Calculated properties

Crystal & Symmetry & System & Theory & Result & measured \\
\hline
ordered ZnSe$_{0.2}$S$_{0.8}$ & I$\bar{4}$m2 & - & the RPA on the bulk modulus (on r2SCAN's orbitals) & B$_0$ (RPA) 75.2 GPa & - \\
Y$_2$FeCo$_2$ & Immm & - & r²SCAN & bulk modulus K 92 GPa & - \\
MgTi$_4$N$_5$ & C2/m & double counting: following, bands: pbesol, kelvin: 600 & PBEsol+DMFT at 600 K & minimum of the magnetic-ion character at the VBM and at the CBM (DMFT, 0 if gapless or if the gap is set by a wide band) 0.00 % & - \\
Ruddlesden-Popper Sr$_4$Fe$_3$O$_{10}$ & - & - & r²SCAN & volume per atom 12.0 A^3/atom & - \\
NaSnF$_5$ & C2/c & - & derived from the RPA on formation and cohesion (on r2SCAN's orbitals) & formation energy per fluorine atom in the random phase approximation -3.88 eV & - \\
RbGa$_3$ & I$\bar{4}$m2 & - & HSE06 & calculated bandgap 0.57 eV & - \\
In$_2$Te & P$\bar{3}$m1 & - & r2SCAN+rVV10 & formation energy per atom -0.27 eV/atom & In2Te (phase not stated): formation enthalpy -19 kcal/mol (298 K) \\
V$_4$Mo$_2$O$_{13}$ & C2/m & - & r2SCAN+U & total magnetic moment per atom 0.32 μ_B/atom & - \\
ZnMnS2 & P3m1 & - & r2SCAN+U & total magnetic moment per atom 0.00 μ_B/atom & - \\
Mn$_5$Co$_6$Si & Immm & - & r²SCAN & formation energy per atom -0.24 eV/atom & - \\
LiCl & P63mc & (11-20) surface & r²SCAN & E$_{surf}$ 0.26 J/m² & - \\
Nb$_2$S & C2/m & - & r²SCAN & mass density 6.83 g cm⁻³; ΔE vs. competing phases 16 meV per atom; cohesive energy 6.05 eV/atom; density of states at the Fermi level 0.55 per eV per atom & - \\